First-principles data

With HSE06 on r²SCAN geometries, we obtain for an O atom (bonded to 3 In, 1 Ga and 1 Zn; 3.86 Å from the defect) at an O vacancy (charge 0; the missing O was bonded to 1 In, 1 Ga and 2 Zn; nearest metals Zn at 1.5 Å, Ga at 2.0 Å, Zn at 2.3 Å, In at 2.9 Å and Ga at 3.3 Å) in amorphous InGaZnO4 (remark: such values missed their lab check; a learned potential made the glass) an oxygen-17 quadrupolar coupling C_Q of 1.86 MHz.